{"compound": "interstitial Au atom in fluorinated silicate glass (SiOF) containing 7% F", "system": "q = +1, average of the lowest-energy sites of the cells", "method": "DFT-r2SCAN", "remark": "this method missed its lab check; the glass is a bond-switching model", "distance from Au to its nearest neighbor [Å]": 2.06}
{"compound": "elemental silicon", "space_group": "Fd3̄m, #227", "system": "interstitial Au in the core of the full 60° dislocation, Burgers vector 1/2⟨110⟩, line along ⟨110⟩, glide plane (111), core structure: glide set, with a 5/7 ring and its core atoms paired along the line, one defect per 15.4 Å of line", "method": "DFT-r2SCAN", "nearest-neighbour distance of Au in the bulk, charge state +1 [Å]": 2.45, "Lowdin charge of Au, bulk defect in charge state +1 [e]": 0.77}